PET-OMat-S (machine-learned potential) predicts that Mn4Fe2GaGe (Pmmm) (remark: doubtful: it relaxed to a cell whose proportions differ from the given one's by over 8%) has a formation energy of -0.1 eV atom⁻¹. EAM (force field) predicts that Pd7Al (I4/mmm) has a cell volume per atom of 15 Å3/atom. r2SCAN predicts that hexagonal Ni₂In (P6₃/mmc) has a formation energy of 0.0 eV atom⁻¹. PET-OMat-S (machine-learned potential) gives Mn₅W₄ (P3̄m1) a polycrystalline shear modulus in the Voigt-Reuss-Hill approximation of 82.24 GPa, a modulus of elasticity (Hill average) of 218.3 GPa, an elastic tensor component C11 of 333.5 GPa, an elastic tensor component C12 of 154.3 GPa, an elastic tensor component C13 of 143.8 GPa and an elastic tensor component C33 of 340.9 GPa.